DFT results

crystal, space group, functional, volume per atom [Å^3/atom]
CeAsSb, P4/nmm, GGA-PBEsol, 24.4